Task: estimate the r²SCAN result for ScMg14Zn (P4/mmm).
Answer: states at the Fermi level per eV per atom of its element (Sc 3d) 1.29 and states at the Fermi level per eV per atom of its element (Zn 3d) 0.004

Task: estimate the r²SCAN result for Ti3Se4 (C2/m).
Answer: states at the Fermi level per eV per atom of its element (Ti 3d) 0.82 and states at the Fermi level per eV per atom of its element (Se 4p) 0.068

Q: What does r²SCAN give for Sr2CaPdPt8 (R-3m)?
A: The states at the Fermi level per eV per atom of its element (Sr 4d) is 0.12, the states at the Fermi level per eV per atom of its element (Ca 3d) is 0.10, the states at the Fermi level per eV per atom of its element (Pd 4d) is 0.38 and the states at the Fermi level per eV per atom of its element (Pt 5d) is 0.73.

Task: estimate the r²SCAN result for Sc5Rh (C2/m).
Answer: states at the Fermi level per eV per atom of its element (Sc 3d) 0.74 and states at the Fermi level per eV per atom of its element (Rh 4d) 0.20

Q: What does r²SCAN give for TiNbVIr (F-43m)?
A: The states at the Fermi level per eV per atom of its element (Ti 3d) is 0.40, the states at the Fermi level per eV per atom of its element (Nb 4d) is 0.79, the states at the Fermi level per eV per atom of its element (V 3d) is 0.53 and the states at the Fermi level per eV per atom of its element (Ir 5d) is 0.36.

Task: estimate the r²SCAN result for La6GaSn2 (P-62m).
Answer: states at the Fermi level per eV per atom of its element (La 5d) 0.70, states at the Fermi level per eV per atom of its element (La 4f) 0.078, states at the Fermi level per eV per atom of its element (Ga 4s) 0.040, states at the Fermi level per eV per atom of its element (Ga 4p) 0.30, states at the Fermi level per eV per atom of its element (Sn 5s) 0.015 and states at the Fermi level per eV per atom of its element (Sn 5p) 0.34

Task: estimate the r²SCAN result for Y2Pt3AlSi4 (P-4m2).
Answer: states at the Fermi level per eV per atom of its element (Y 4d) 0.40, states at the Fermi level per eV per atom of its element (Pt 5d) 0.15, states at the Fermi level per eV per atom of its element (Al 3p) 0.13 and states at the Fermi level per eV per atom of its element (Si 3p) 0.19

Task: estimate the r²SCAN result for LaYAu2 (P4/mmm).
Answer: states at the Fermi level per eV per atom of its element (La 5d) 1.07, states at the Fermi level per eV per atom of its element (La 4f) 0.11, states at the Fermi level per eV per atom of its element (Y 4d) 0.65 and states at the Fermi level per eV per atom of its element (Au 5d) 0.075

Q: What does r²SCAN give for Yb-124 (Ba2YbCu4O8)?
A: The states at the Fermi level per eV per atom of its element (Ba 5d) is 0.012, the states at the Fermi level per eV per atom of its element (Yb 5d) is 0.006, the states at the Fermi level per eV per atom of its element (Yb 4f) is 0.084, the states at the Fermi level per eV per atom of its element (Cu 3d) is 0.25 and the states at the Fermi level per eV per atom of its element (O 2p) is 0.13.

Task: estimate the r²SCAN result for Ca5Pd2Au2 (Cmce).
Answer: states at the Fermi level per eV per atom of its element (Ca 3d) 0.45, states at the Fermi level per eV per atom of its element (Pd 4d) 0.098 and states at the Fermi level per eV per atom of its element (Au 5d) 0.028

Q: What does r²SCAN give for Fe3AuO (Cmcm)?
A: The states at the Fermi level per eV per atom of its element (Fe 3d) is 0.40, the states at the Fermi level per eV per atom of its element (Au 5d) is 0.076 and the states at the Fermi level per eV per atom of its element (O 2p) is 0.090.

Q: What does r²SCAN give for ordered LaSn0.5Si0.5 (Amm2)?
A: The states at the Fermi level per eV per atom of its element (La 5d) is 0.97, the states at the Fermi level per eV per atom of its element (La 4f) is 0.082, the states at the Fermi level per eV per atom of its element (Sn 5s) is 0.012, the states at the Fermi level per eV per atom of its element (Sn 5p) is 0.25 and the states at the Fermi level per eV per atom of its element (Si 3p) is 0.24.

Q: What does r²SCAN give for Sc4HfAl2 (R-3m)?
A: The states at the Fermi level per eV per atom of its element (Sc 3d) is 1.07, the states at the Fermi level per eV per atom of its element (Hf 5d) is 0.95 and the states at the Fermi level per eV per atom of its element (Al 3p) is 0.21.

Task: estimate the r²SCAN result for Y6Ag5Sn (Immm).
Answer: states at the Fermi level per eV per atom of its element (Y 4d) 0.82, states at the Fermi level per eV per atom of its element (Ag 4d) 0.056, states at the Fermi level per eV per atom of its element (Sn 5s) 0.017 and states at the Fermi level per eV per atom of its element (Sn 5p) 0.33

Task: estimate the r²SCAN result for V4W5Mo2 (C2/m).
Answer: states at the Fermi level per eV per atom of its element (V 3d) 0.63, states at the Fermi level per eV per atom of its element (W 5d) 0.27 and states at the Fermi level per eV per atom of its element (Mo 4d) 0.29

Q: What does r²SCAN give for La6Ir3Te (P21/m)?
A: The states at the Fermi level per eV per atom of its element (La 5d) is 0.72, the states at the Fermi level per eV per atom of its element (La 4f) is 0.068, the states at the Fermi level per eV per atom of its element (Ir 5d) is 0.099, the states at the Fermi level per eV per atom of its element (Te 5s) is 0.015 and the states at the Fermi level per eV per atom of its element (Te 5p) is 0.078.

Task: estimate the r²SCAN result for Sc3Ag2Zn9 (Immm).
Answer: states at the Fermi level per eV per atom of its element (Sc 3d) 1.30, states at the Fermi level per eV per atom of its element (Ag 4d) 0.049 and states at the Fermi level per eV per atom of its element (Zn 3d) 0.009

Task: estimate the r²SCAN result for Cr5Ir6Al (Immm).
Answer: states at the Fermi level per eV per atom of its element (Cr 3d) 0.76, states at the Fermi level per eV per atom of its element (Ir 5d) 0.53 and states at the Fermi level per eV per atom of its element (Al 3p) 0.21

Q: What does r²SCAN give for Ni2S (Cmc21)?
A: The states at the Fermi level per eV per atom of its element (Ni 3d) is 0.61 and the states at the Fermi level per eV per atom of its element (S 3p) is 0.30.

Task: estimate the r²SCAN result for Zr2CoSn2 (C2/m).
Answer: states at the Fermi level per eV per atom of its element (Zr 4d) 0.50, states at the Fermi level per eV per atom of its element (Co 3d) 0.55, states at the Fermi level per eV per atom of its element (Sn 5s) 0.011 and states at the Fermi level per eV per atom of its element (Sn 5p) 0.13

Task: estimate the r²SCAN result for Ti3CrC2As2 (P3m1).
Answer: states at the Fermi level per eV per atom of its element (Ti 3d) 0.65, states at the Fermi level per eV per atom of its element (Cr 3d) 0.62, states at the Fermi level per eV per atom of its element (C 2p) 0.088, states at the Fermi level per eV per atom of its element (As 4s) 0.012 and states at the Fermi level per eV per atom of its element (As 4p) 0.23

Task: estimate the r²SCAN result for Ta2Ru5As (Pbam).
Answer: states at the Fermi level per eV per atom of its element (Ta 5d) 0.17, states at the Fermi level per eV per atom of its element (Ru 4d) 0.42, states at the Fermi level per eV per atom of its element (As 4s) 0.019 and states at the Fermi level per eV per atom of its element (As 4p) 0.061

Task: estimate the r²SCAN result for TmCoIn5 (P4/mmm).
Answer: states at the Fermi level per eV per atom of its element (Tm 5d) 0.38, states at the Fermi level per eV per atom of its element (Co 3d) 0.74, states at the Fermi level per eV per atom of its element (In 5s) 0.037 and states at the Fermi level per eV per atom of its element (In 5p) 0.19

Task: estimate the r²SCAN result for FePt4Cu3 (P4/mmm).
Answer: states at the Fermi level per eV per atom of its element (Fe 3d) 0.19, states at the Fermi level per eV per atom of its element (Pt 5d) 0.28 and states at the Fermi level per eV per atom of its element (Cu 3d) 0.15